First-principles data

Formula  Symmetry  Method  Remark  Photon energy at which the absorption coefficient reaches 10 μm⁻¹ [eV]  Extinction coefficient at 589 nm
tetragonal SnMgS2  P4/nmm, No. 129  PBEsol  doubtful  1.439  0.977